Computed values

Q: What does TPSS give for Ni$_{2}$SiSe$_{4}$ (space group Fd$\bar{3}$m, #227)?
A: The theoretical band-gap energy is 0.00 eV.

Task: estimate the ωB97X result for HfMn$_{2}$TeO$_{8}$ (space group Cmmm, #65) (in the ferromagnetic phase).
Answer: theoretical band-gap energy 1.84 eV

Q: What does vdW-DF-cx give for ordered CdSe$_{0.25}$S$_{0.75}$ (space group Cmmm, #65)?
A: The theoretical band-gap energy is 0.00 eV.

Q: What does r²SCAN give for Ni3Au3Sn2 (space group Pm) (+0.8% biaxial strain in the (001) plane)?
A: The theoretical band-gap energy is 0.00 eV.

Q: What does GGA-PBEsol give for PbPd$_{2}$Sc$_{2}$ (space group P4/mbm, #127) (ε$_{biax}$ = +3% in the (110) plane, all other strains zero)?
A: The theoretical band-gap energy is 0.00 eV.

Q: What does GW (G0W0 from PBE) give for antifluorite Li$_{2}$Te?
A: The theoretical band-gap energy is 3.66 eV.

Q: What does LDA give for Sc$_{3}$SbIn$_{2}$F$_{14}$ (space group Imm2, #44) (10 GPa)?
A: The theoretical band-gap energy is 3.41 eV.

Q: What does GGA-PBEsol give for AgNi$_{2}$Zr$_{5}$ (space group P$\bar{4}$m2, #115)?
A: The theoretical band-gap energy is 0.00 eV.

Q: What does HSE06 give for ZnAg$_{2}$SiSe$_{2}$Te$_{2}$ (space group C2, #5) (-2% uniaxial deformation along [100])?
A: The theoretical band-gap energy is 1.22 eV.

Q: What does HSE06 give for PbZnCdSe$_{4}$ (space group I$\bar{4}$, #82) (lattice fixed to that of CdZnSnSe$_{4}$)?
A: The theoretical band-gap energy is 1.10 eV.

Q: What does HSE06 give for TeSe$_{3}$O (space group P1, #1) (+4.5% uniaxial deformation along [010])?
A: The theoretical band-gap energy is 1.84 eV.

Q: What does r²SCAN give for GeSb$_{2}$Te$_{4}$ (space group R$\bar{3}$m, #166) (ε$_{biax}$ = +4.5% in the (0001) plane, all other strains zero)?
A: The theoretical band-gap energy is 0.00 eV.